Computed values

Task: estimate the r2SCAN+D3(BJ) result for NbHf₂Te₆ in C2/m, monoclinic.
Answer: heat of formation -0.79 eV/atom

Task: estimate the r2SCAN meta-GGA result for BaAgSi6 in P4/mmm.
Answer: volume per atom 19.7 A^3/atom

Task: estimate the rVV10 result for BiAsTe₃ in R3m, rhombohedral (remark: doubtful: the gap is so narrow that the bands may be crossed or inverted).
Answer: calculated smallest direct gap 0.142 eV

Q: What does HSE06 hybrid DFT give for Pt2Mo-type Ni₂V in Immm, orthorhombic (biaxially strained by +1.2% in the (001) plane)?
A: The calculated VBM–CBM gap is 0.00 eV.